formula  space group  case  functional  remark  result
α-aluminum oxide  R$\bar{3}$c, rhombohedral  Si–H complex ($\mathrm{Si_{Al}}$–$\mathrm{H_{i}}$)  PBE0  Si_Al–H_i(-2) has rearranged away from the named sites  (1−/2−) defect level above the top of the valence band 7.01 eV
anatase TiO2  I41/amd  Mo on Ti's site  hybrid DFT (HSE06)  further charges may be stable  (2+/1+) defect level above the top of the valence band 2.79 eV; (2+/1+) defect level below the bottom of the conduction band 0.88 eV
ZrSiO$_{4}$ (zirconium silicate)  I4$_{1}$/amd, tetragonal  P–P complex ($\mathrm{P_{Si}}$–$\mathrm{P_{Si}}$)  PBE0  some electrons of P_Si–P_Si(-4) may be the host's own; P_Si–P_Si(-4) may not be converged  (2−/4−) defect level above the top of the valence band 6.55 eV
hexagonal cesium cadmium bromide  -  O atom occupying a Br lattice site ($\mathrm{O_{Br}}$)  hybrid DFT (HSE06)  -  (1+/0) defect level above the top of the valence band 1.66 eV; (1+/0) defect level below the bottom of the conduction band 2.46 eV; (0/1−) defect level above the top of the valence band 2.00 eV; (0/1−) defect level below the bottom of the conduction band 2.12 eV